First-principles data

Within PBEsol on HSE06 geometries, a titanium-for-hafnium substitution neighboring a native oxygen interstitial in ferroelectric orthorhombic hafnium oxide (charge -1, spin 1/2, about C1 symmetry, nucleus: Hf with 7 O at 2.06 to 2.23 Å, 2.06 Å from the atom with the most spin) (remark: this charge is never the stable one; the electron may be partly the host's own) is found to have a net spin on the atom (in its Voronoi cell) of -0.006 electrons. A boron-for-silicon substitution neighboring a sulfur-for-carbon substitution in 4H-silicon carbide (4H polytype, charge 0, spin 1/2, on the hexagonal site of C and the hexagonal site of Si, about Cs symmetry, nucleus: Si with 4 C at 1.88 to 1.89 Å, 5.65 Å from the atom with the most spin) was studied in r2SCAN on HSE06 geometries (remark: the cell is far too small for this state; sensitive to the k-mesh), where its net spin on the atom (in its Voronoi cell) equals 0.011 electrons. Zinc at a substitutional site neighboring interstitial nickel in silicon-I (charge 0, spin 1, about C3v symmetry, nucleus: Si with 4 Si at 2.36 to 2.37 Å, 2.97 Å from the atom with the most spin, mean of 3 alike) was studied in PBEsol on HSE06 geometries (remark: the ground state is unsure), where its net spin on the atom (in its Voronoi cell) equals 0.012 electrons.